Formula, Symmetry, System, Functional, Result
β-MoB, Cmcm, +1% biaxial strain in the (010) plane, DFT-HSE06, wavenumber of the lowest-lying optical phonon at the Brillouin zone centre (negative if imaginary) 200.1 cm^-1
tetragonal OsY3Zn2, P4/mmm, -, DFT-PBEsol, stiffness matrix element C33 101.0 GPa; stiffness matrix element C44 51.01 GPa; VRH Poisson's ratio 0.297; longitudinal acoustic velocity (polycrystalline average) 4.185 km/s; transverse wave speed c_T in a polycrystalline solid 2.250 km/s; Debye temperature (elastic) 271.4 K